Formula  Space group  Case  Method  Remark  Result
H at the Σ9 symmetric tilt boundary with GB plane (114) and tilt axis [1$\bar{1}$0] in bcc W  -  areal solute density 1/0.85 nm⁻²  RPBE  only its sign in r2SCAN was checked against measurements  Rice-Wang ΔW$_{sep}$ per solute, most favorable free-surface site on either side of the fracture (< 0 embrittling) -0.87 eV
β-Ga2O3  C2/m  Si on Ga's site next to interstitial H, charge 0, at a 4-fold site of Ga, C1 symmetry, local vibrational mode: the 5th highest of 5, mainly a stretch of O-Si  DFT-r2SCAN  its lab check passed, but had no case like this; may lie within the host's longitudinal optical band  harmonic frequency 820 cm-1
the aqueous cleavage of the Si-O bond of Si(OH)3-OSiH3 (a cluster model of SiO2) by water (helped by H3PO4)  -  3 further explicit waters, etchant at 1 mol/L, associative path  ωB97M-V/SMD//B3LYP-D4  this method missed its lab check  ΔG‡ at 25 °C (maximum rise in G from the reactants or any prior minimum) 84.5 kJ/mol; log10 of the Eyring rate constant per bond (s⁻¹) at 25 °C and 1 M etchant -2.0; per-bond log_10(k$_{TST}$/L mol⁻¹ s⁻¹) at 25 °C in the dilute limit -2.0
amorphous In2O3  -  O atom (bonded to 4 In; 3.96 Å from the defect) at an O vacancy (charge +2; the missing O was bonded to 4 In; nearest metals In at 1.9 Å, In at 2.3 Å, In at 2.6 Å, In at 2.8 Å and In at 3.0 Å)  HSE06 on r2SCAN geometries  such values missed their lab check; a learned potential made the glass  ¹⁷O NMR quadrupolar coupling parameter C_Q 1.27 MHz
amorphous In-Ga-Zn oxide (In:Ga:Zn = 5:1:6)  -  O atom (bonded to 4 Zn at 1.95 to 2.10 Å), defect-free, quenched sample 3  r2SCAN with semicore states  such values missed their lab check; a learned potential made the glass  ¹⁷O NMR quadrupolar coupling parameter C_Q 1.37 MHz
hexagonal ruthenium  P6$_{3}$/mmc  interstitial C atom at a coherent twin interface on the (10$\bar{1}$2) plane  PBEsol on r2SCAN geometries  not checked against measurements  E$_{seg}$ at the most favorable fault site, negative for attraction to the fault -0.865 eV
wurtzite-type GaN with indium substituted on 4.17% of the cation sites  -  σ = 0, single SQS configuration, Ga$_{46}$In$_{2}$N$_{48}$  r2SCAN+rVV10  -  average Born effective charge of Ga perpendicular to the c axis 2.64 e; average Born effective charge of Ga along the c axis 2.77 e; average Born effective charge of In perpendicular to the c axis 2.74 e; average Born effective charge of In along the c axis 2.90 e; average Born effective charge of N perpendicular to the c axis -2.64 e; average Born effective charge of N along the c axis -2.78 e
CH$_{3}$-covered Ir(111)  -  simulation cell of 1.03 nm² in the surface plane  rev-vdW-DF2  -  eΦ at an adsorbate coverage of 10.7 per nm² 4.63 eV; layer-averaged Bader charge of the adsorbates at a surface density of 10.7 nm⁻² -0.15 e
the gas-phase oxidative addition Rh(EtCp) + SiH4 → RhH(EtCp)(SiH3)  -  -  CCSD(T)//ωB97X-D3(BJ)  the same calculation in ωB97M-V missed its lab check on transition metals' reaction enthalpies  enthalpy of reaction at 298 K -231.7 kJ/mol
wurtzite CdSe  P63mc  La on Cd's site  r2SCAN+rVV10  -  shortest La–Se separation, defect charge +1 2.84 angstrom; distance of the La atom from the lattice site, charge +1 0.48 angstrom
diamond cubic Si  Fd-3m  Au on Si's site next to Sb on Si's site, net spin 2 μB at charge 0 and 1 μB at charge -1  DD-r2SCAN  the spin is unsure; such values missed their lab check  free-to-bound emission linewidth at 0 K (electron capture in charge state 0) 0.10 eV; photoluminescence linewidth at 0 K for recombination of a valence-band hole with the defect in charge state -1 0.11 eV
Pt in place of one W atom 3.1 Å below the Si-terminated tetragonal WSi2(112) surface  -  -  r2SCAN+rVV10 on rescaled rev-vdW-DF2 geometries  the same calculation in rev-vdW-DF2 missed its lab check on pure metals  E$_{f}$(Pt_W) with respect to solid Pt and W 0.66 eV; ΔE$_{seg}$ (this site minus the equivalent site at 5.1 Å depth) -0.50 eV
amorphous HfO2 with 6.7 OH per nm²  -  reaction HfCl4 → HfCl3* + Cl* at a full inhibitor layer of iodoethane (bound by EtI → C2H5* + I*; 1.7 per nm²), 1.19 nm² cell, gas at 10 Pa  transition-state theory on rev-vdW-DF2//r2SCAN+rVV10  not checked against measurements; one patch of a glass that a learned potential made; with estimated vibrations  log k (base 10, k in s⁻¹) for the surface reaction from the adsorbed state at 250 °C 2.5
clean Ru(0001) compared with amorphous SiO$_{2}$ with an OH density of 4.1 nm⁻²  -  initial uptake of RuO4 after the inhibitor 1,3-dimethylimidazol-2-ylidene (100 Pa; a full layer wherever it stays), precursor partial pressure 10 Pa  transition-state theory on rev-vdW-DF2//r2SCAN+rVV10 (no better than guessing on published processes)  this method missed its lab check on sticking probabilities; first steps on ideal surfaces, not a film's selectivity; one patch of a glass that a learned potential made; the limits are for a further step that takes 1 s or no time; the slab has a lower form; this approach missed its lab check on selectivity; uptake on Ru(0001) may be too high; uptake on SiO2 may be too high  lower limit of the common logarithm of the Ru(0001)-to-SiO$_{2}$ uptake-rate ratio at 350 °C 9.6; upper bound of log_10(r_Ru(0001)/r_SiO$_{2}$), r = uptake rate, at 350 °C 21.9
bare Si(001)-(2×1) surface, biaxial strain −3.0%  -  reaction Sn (adatom) + Si (top layer) → Sn (top layer) + Si (adatom) (an adatom's exchange into the top layer), 2.22 nm² slab cell  transition-state theory on r2SCAN+rVV10  not checked against measurements  log k (base 10, s⁻¹), 400 °C 1.1; log k (base 10, s⁻¹), 600 °C 3.7; log k (base 10, s⁻¹), 800 °C 5.4; log k (base 10, s⁻¹), 1000 °C 6.6
AlF$_{2}$(a) → AlF(a) + F(a) on the Mo(321) facet  -  -  r2SCAN+rVV10//rev-vdW-DF2  this method puts whole depositions too far uphill  ΔE$_{r}$ (each adsorbed species calculated separately) -0.35 eV
H$_{2}$O$_{2}$-induced Si–C bond oxidation in aqueous medium for a cluster mimicking low-k SiOC:H (Si(OSiH$_{3}$)$_{3}$-CH$_{3}$)  -  stepwise oxidative pathway, 1 M etchant, 3 added explicit waters  ωB97M-V/SMD//B3LYP-D4  this method missed its lab check  relative electronic energy of the pre-reactive complex (separated reactants set to zero) -25.7 kJ/mol; ΔE$_{el}$(separated reactants → TS1, Si–O formation + 2 H transfers) 40.0 kJ/mol; ΔE$_{el}$(separated reactants → intermediate adduct) 31.8 kJ/mol; electronic energy of the post-reactive complex measured from the reactants at infinite separation -370.2 kJ/mol
reaction Hf(N(CH3)2)2(NH2)* → Hf(N(CH3)2)2* + NH2* on Hf/N-terminated HfN(100)  -  -  harmonic transition-state theory on RPBE//rev-vdW-DF2  the program warned about an electronic state  log10 k$_{f}$(200 °C) in s⁻¹ 5.4; log10 k$_{f}$(300 °C) in s⁻¹ 6.8; log10 k$_{f}$(400 °C) in s⁻¹ 7.8; log10 k$_{b}$ (s⁻¹ per site, unit coverages) at 300 °C 8.4
isolated Ca⁰–Ga⁰ atom pair  -  lowest-energy electronic state found  scalar-relativistic r2SCAN  -  E(HOMO) at a distance of 0.2 Å -4.69 eV; E(HOMO) at a distance of 0.25 Å -4.27 eV; E(HOMO) at a distance of 0.3 Å -4.75 eV; E(HOMO) at a distance of 0.35 Å -4.74 eV; E(HOMO) at a distance of 0.4 Å -4.86 eV; E(HOMO) at a distance of 0.45 Å -4.20 eV
β-Si3N4(0001) with 6.0 NH2 and 6.0 NH per nm²  -  band of the antisymmetric N-H stretch of weakly hydrogen-bonded NH2 bonded to Si (2 modes per cell) at the reacting site after the step N-MoF5* + N2H4 → N-MoF4(NHNH2)* + HF (earlier: MoF6 binds at N-H and loses F as HF; one surface proton had also moved), 1.5 nm² cell  r2SCAN+rVV10  the product may have lower forms  mean length of the bonds involved in the stretch 1.011 angstrom; axial component of the bond's Cartesian interatomic force constant 42.0 eV/Å²; length of the H···N hydrogen bond 2.32 angstrom
reaction [SiF$_{4}$(OH)(H$_{2}$O)]⁻ + HF ⇌ [SiF$_{5}$(H$_{2}$O)]⁻ + H$_{2}$O in aqueous solution  -  -  ωB97M-V/SMD//B3LYP-D4 with 12 explicit outer waters  not checked against measurements, and ωB97M-V/SMD's mean absolute error on binding constants is 1.8 log units  log K at 25 °C 6.4; standard Gibbs free energy of reaction at 25 °C -36.4 kJ/mol
Ge–H bond rupture by F⁻(aq) in the Ge model cluster GeH(GeH$_{3}$)$_{2}$–H  -  no further explicit waters, etchant at 1 mol/L, direct path with no adduct  DLPNO-CCSD(T)/CBS//B3LYP-D4 plus ωB97M-V/SMD solvation  this method missed its lab check; with so few waters the separated reactants lie too high, so the etchant seems too reactive  ΔG(separated reactants → reactant complex) at 25 °C 16.7 kJ/mol; G(product complex) − G(separated reactants) at 25 °C 122.2 kJ/mol
gas-phase reaction [Y(SiMe3)3]2 → 2 Y(SiMe3)3  -  -  a collision-limit estimate on ωB97M-V//PBE0-D3(BJ)  not checked against measurements  log10 of the upper-bound first-order rate constant (s⁻¹) in the high-pressure limit at 200 °C -18.5; log10 of the upper-bound first-order rate constant (s⁻¹) in the high-pressure limit at 300 °C -11.4; log10 of the upper-bound first-order rate constant (s⁻¹) in the high-pressure limit at 400 °C -6.5
amorphous oxide with a metal composition of In:Ga:Zn = 4:1:1  -  In atom (bonded to 5 O and 1 H; to 6 O without the defect; 1.93 Å from the defect) at an O vacancy holding one H (charge -1; as H on metal; the missing O was bonded to 2 In and 2 Ga; nearest metals Ga at 1.8 Å, Ga at 2.2 Å, In at 2.3 Å, In at 2.3 Å and Ga at 3.4 Å)  HSE06 on r2SCAN geometries  such values missed their lab check, which had only other elements; a learned potential made the glass; the structure isn't a minimum in HSE06; it may ionize in a larger cell; metals trap two of the electrons, and in HSE06 such forms are almost never as stable as charge +1  C_Q (e²qQ/h) of ¹¹⁵In 176 MHz